First-principles data

Ti6CoN (P-1)
functional: r²SCAN
Ti 3d contribution to N(EF) in states per eV per Ti atom: 0.74
Co 3d contribution to N(EF) in states per eV per Co atom: 0.29
N 2p contribution to N(EF) in states per eV per N atom: 0.037

Rb₂GeW₃O₁₂ (C2)
functional: r²SCAN
formation energy from the elements: -2.29 eV/atom